Task: estimate the HSE06 hybrid DFT result for an Y–F defect pair (YZr–FO) in zirconium orthosilicate (ZrSiO4) (space group I41/amd, No. 141) (charge +1, spin 1/2, about C1 symmetry, nucleus: F with 1 Si at 1.66 Å, 1 Y at 2.34 Å and 1 Zr at 2.57 Å, part of the defect, 3.02 Å from the atom with the most spin) (remark: in a test radical the isotropic part was over 25% off the all-electron value).
Answer: ¹⁹F principal hyperfine coupling constant (smallest in magnitude) 5.61 MHz, ¹⁹F hyperfine A-tensor eigenvalue with the second-largest absolute value -6.37 MHz, principal value of A(¹⁹F) with the largest magnitude -7.19 MHz and core contribution to the ¹⁹F Fermi-contact hyperfine coupling -1.66 MHz